According to HSE06 hybrid DFT, rhombohedral Ag1 B1 Pt2(11-20) surface in R3m (7.6 Å film) (remark: doubtful: it includes the strain energy of another functional's geometry) has a specific surface energy of 1.41 J m⁻².
According to SevenNet-l3i5 (machine-learned potential), orthorhombic cobalt monogermanide(100) surface in Pnma (13.4 Å film) has a specific surface energy of 1.70 J m⁻².
According to DFT-LDA, orthorhombic Ca1 Rh1 Sn2(001) surface in Cmcm (14.9 Å film) (remark: doubtful: it includes the strain energy of another functional's geometry) has a specific surface energy of 1.19 J m⁻².
According to SevenNet-0 (machine-learned potential), tetragonal barium copper sulfur fluoride(100) surface in P4/nmm (8.1 Å film) has a specific surface energy of 0.29 J m⁻².
At the optPBE-vdW level, trigonal Ge4 Rh1(10-10) surface in P3_121 (14.3 Å film) (remark: doubtful: it includes the strain energy of another functional's geometry) shows a specific surface energy of 1.04 J m⁻².
At the MACE-MPA-0 (machine-learned potential) level, orthorhombic Fe3 Ni2(100) surface in Pmna (6.0 Å film) shows a specific surface energy of 2.10 J m⁻².
At the AM05 level, tetragonal Ag3 Cu2(101) surface in P4/nmm (5.6 Å film) (remark: doubtful: it includes the strain energy of another functional's geometry) shows a specific surface energy of 1.42 J m⁻².
At the r2SCAN meta-GGA level, orthorhombic La2 Ni1 Sn4(010) surface in Amm2 (9.0 Å film) shows a specific surface energy of 1.07 J m⁻².